Computed values

At the LDA level, a Fe_Se center (site 1 of 2) in beta-SeO2 (25% Fe-doped) shows a calculated HOMO-LUMO gap of 0.062 eV.
At the PET-OMat-S (machine-learned potential) level, a H_i× center in AlSi2O6 (No. 21) (36-atom supercell, referenced to the pure elements) shows a defect formation enthalpy ΔHf of -1.43 eV.
At the HSE06 level, the (110) W2Mo3 surface (No. 139) (6.7 Å slab) shows a work function φ of 4.85 eV.
At the HISS level, Y3Pt2Ni (P4/mmm) shows a density of electronic states g(E) within roughly 0.2 eV on either side of the Fermi level of 0.447 states/eV per atom.
At the SevenNet-0 (machine-learned potential) level, Zn2Ga3Al3 (No. 71) shows a lowest optical-branch frequency at the BZ center (negative for an imaginary mode) of 33.60 cm^-1.
According to AM05, an As_P center (site 3 of 3) in InAl4P3Sb2 (No. 8) (sublattice concentration 1/9) (remark: doubtful: it includes the strain energy of another functional's geometry) has an energy of substitution of 0.11 eV.
According to WC, the (001) MoPd12 surface (No. 204) (7.3 Å slab) has a calculated band gap of 0.00 eV.
According to HSEsol, the (100) Ba2TaS2Se2 surface (No. 139) (9.5 Å slab) (remark: doubtful) has a work function φ of 3.17 eV.
At the HSE06 level, a Lu_Y center (next to 1 Sc, 8 Y and 4 Zn) in Y2ScZn (No. 99) (sublattice concentration 1/16) shows an energy of substitution of 0.01 eV.
At the HSE06+D3 level, a sheet of Ga4SeS3 (C2/m) (1 layer) shows a cleavage energy Ecl of 0.20 J m⁻².
At the PET-MAD-S 1.6+D3(BJ) (machine-learned potential) level, Al5InGa2Te2Se6 (No. 6) shows a Hill-averaged shear modulus GH of 18.80 GPa, a VRH Young's modulus of 46.79 GPa, a frequency of the highest optical mode at Γ in the computed cell of 437.6 cm^-1, a mixing energy relative to In3GaTeSe3 and Al3GaTeSe3 in the R3m structure of -1.031 meV per atom and a polycrystalline Poisson's ratio ν (Hill average) of 0.244.
At the PBEsol+DMFT level, FePtNi2 (I-4m2) shows a highest long-lived on-site d-electron moment in the paramagnetic (PM) phase of 2.618 μB and a maximum equal-time d-shell moment of 2.830 μB.